First-principles data

Calculations on Sc9As5O5 (P4/n) with r2SCAN+rVV10 yield a computed band gap of 0.00 eV. With HSE06, we obtain for pyrochlore Nd₂Pt₂O₇ (remark: 4f moments left out) a net moment of 0.00 μB per atom. Calculations on interstitial Co in Ti3AlC4 (Pm-3m) with r2SCAN yield a volume that one added Co atom takes up of 15.2 Å³ and a change of the cell's net moment with one Co atom added of 0.00 μB. Calculations on BaLa₂PtO₅ (P4/mbm) with HSE06 yield a computed band gap of 3.66 eV. Calculations on K₂NaInP₂ (Ibam) with DD-r2SCANH with spin-orbit coupling yield an excess of the least direct gap over the band gap by DD-r2SCANH of 0.00 eV. Calculations on Ti₆ZnSb (201) (Pm-3) with PBEsol yield a surface energy of 1.95 J/m². Calculations on calcium cyanamide (R-3m) with DD-r2SCANH yield a computed band gap of 6.14 eV. Calculations on Ag₁₆In₇SbB₈S₃₂ (I-4) with HSE06 yield a computed band gap with spin-orbit coupling of 1.51 eV, a density of 4.77 g/cm³ and an energy above competing phases of 50 meV/atom.